At the HSE level, orthorhombic C5H12Cl2N2Pd in P2_12_12_1, no. 19 (at p = 3 GPa) shows a calculated band gap of 3.72 eV.
At the HSE level, trigonal RbLiGeF6 in P312, no. 149 shows a calculated band gap of 8.67 eV.
At the sX-LDA level, tetragonal HfNi2Si2 in I4/mmm, no. 139 shows a calculated band gap of 0.00 eV.
At the HSE level, monoclinic Lu2C3N6 in C2/m, no. 12 shows a calculated band gap of 3.65 eV.
At the r²SCAN level, rhombohedral Sc5AlGaN7 in R3m, no. 160 shows a calculated band gap of 0.60 eV.
According to HSE, monoclinic Ga2GeO5 in C2/c, no. 15 has a calculated band gap of 3.40 eV.
According to HSE, Sc5AgS8 in F-43m (+1% biaxial strain in the (111) plane, other dimensions held) has a calculated band gap of 2.47 eV.
According to HSE, orthorhombic Ru6Cd5P in Immm, no. 71 (at p = 5 GPa) has a calculated band gap of 0.00 eV.
According to HSE, LuAlH6 in R-3m (at 2 GPa) has a calculated band gap of 3.03 eV.
According to r²SCAN, O3-type NaCoO2 has a calculated band gap of 1.72 eV.
At the HSE level, monoclinic Sr2Ni6Sn in C2/m, no. 12 shows a calculated band gap of 0.00 eV.
At the HSE06+D3(BJ) level, CuSnO2 in C2/m (-4.5% biaxial strain in the (010) plane) shows a calculated band gap of 1.79 eV.
At the HSE level, orthorhombic C3Si in Imm2, no. 44 shows a calculated band gap of 0.00 eV.
According to HSE, tetragonal Pt8Li in I4/mmm, no. 139 (lattice fixed to that of Pt8Cu) has a calculated band gap of 0.00 eV.
At the HISS level, rhombohedral Y4PdAu2Zn in R-3m, no. 166 (under uniaxial strain of -1% in the [11-20] direction) shows a calculated band gap of 0.00 eV.
At the r²SCAN level, tetragonal Ta2FeIr2NiZn2 in P-4m2, no. 115 (remark: doubtful: it relaxed to a cell whose proportions differ from the given one's by over 8%) shows a calculated band gap of 0.00 eV.
According to r²SCAN, hexagonal RbSrSb in P6_3/mmc, no. 194 (lattice fixed to that of KSrSb) has a calculated band gap of 0.94 eV.
At the DFT-LDA level, Mg2Ni2Si3 in C2/m shows a calculated band gap of 0.00 eV.
At the GGA-PBEsol level, monoclinic Rb4TiVF10 in C2/m, no. 12 shows a calculated band gap of 0.00 eV.
According to HSE, hexagonal Nb2NiAl3 in P6_3/mmc, no. 194 (ε_biax = -2.4% in the (10-10) plane) has a calculated band gap of 0.00 eV.
At the HSE level, cubic YbPt in Pm-3m, no. 221 (ε_biax = +2.4% in the (111) plane) shows a calculated band gap of 0.00 eV.
At the evGW0@r²SCAN level, monoclinic SrTi3O7 in P2_1/m, no. 11 (+2% uniaxial deformation along [100], cell otherwise fixed) shows a calculated band gap of 4.87 eV.
At the HSE level, LiNbIrTl in F-43m (on the lattice of LiNbIrAl) shows a calculated band gap of 1.46 eV.
According to GGA-PBEsol, monoclinic Pb2Sn2SeTe3 in C2/m, no. 12 (remark: doubtful: the gap is so narrow that the bands may be crossed or inverted) has a calculated band gap of 0.07 eV.